r2SCAN run on HfSi4C5 (I-4, No. 82), (100) slab, 10.6 Å thick film finished: VBM depth below vacuum = 5.19 eV
vdW-DF-C09 run on AlSb (F-43m), (110) surface, 10.9 Å film finished: VBM depth below vacuum = 4.78 eV; vs observed: ionisation energy 5.22 eV (single crystal, (110) face, 2e+17 carriers per cm³, 300 K, p-type, photoemission threshold)
HSE06@PBE run on Li3PS4 (lithium thiophosphate) (I-42m, No. 121), (100) slab, 11.2 Å thick film finished: VBM depth below vacuum = 6.52 eV
HSE06@PBE run on CsRbGeF6 (F-43m, No. 216), (110) slab, 12.7 Å thick film finished: VBM depth below vacuum = 9.95 eV
PBEsol run on ordered CrI0.5Br2.5, atomically thin sheet (remark: doubtful) finished: VBM depth below vacuum = 6.05 eV
HSE06@PBE run on Al5GaN6 (P31m, No. 157), (10-10) slab, 4.7 Å thick film finished: VBM depth below vacuum = 6.27 eV
HSE06@PBE run on ordered Mg0.5Cd0.5Cl2, atomically thin sheet finished: VBM depth below vacuum = 8.83 eV
HSE06 run on TiPt2TeSSe4, atomically thin sheet finished: VBM depth below vacuum = 5.21 eV
r2SCAN+D3(BJ) run on Sr2HfSiO6 (Fm-3m, No. 225), (110) slab, 10.9 Å thick film finished: VBM depth below vacuum = 5.30 eV
PBE+D3(BJ) run on Bi2Sb4Se3Te6 (C2/m, No. 12), atomically thin sheet, thickness of 2 layers finished: VBM depth below vacuum = 4.86 eV
PBE run on ordered Ga0.5Al0.5P (P-4m2, No. 115), (100) slab, 9.7 Å thick film finished: VBM depth below vacuum = 5.51 eV
BLYP run on Bi4Sb2S9, atomically thin sheet finished: VBM depth below vacuum = 5.73 eV